Simulation summary

[hybrid DFT (HSE06)] perovskite YbCoO₃ (remark: 4f levels left out): calculated smallest direct gap = 3.290 eV
[DFT-PBEsol] FePtPdNi (space group R3m), (11-20) surface, 5.3 Å film: DOS within ~0.2 eV of E_F = 1.366 states/eV per atom, spin polarization near E_F = -67.69 %, largest local magnetic moment (spin contribution) = 3.123 μ_B
[HLE17] PdAg₃ (space group P6₃/mmc), neutral missing Pd atom (v(Pd)), periodic cell with 24 atoms: DOS within ~0.4 eV of E_F = 0.234 states/eV per atom
[BLYP] Fe₄Co₄PtNi(010) surface (space group Amm2), 5.4 Å thick layer: magnetic moment per atom = 1.9 μB/atom